compound, space group, system, theory, density of states N(E) averaged over approximately E_F ± 0.4 eV [states/eV per atom]
La5GeSe4, I4/m, "neutral La vacancy (next to 2 Ge and 4 Se), 30-atom cell", r2SCAN, 0.418
SnZr4C2As, No. 187, "silicon-on-arsenic substitution (SiAs), 1 of 4 replaced", r2SCAN, 0.375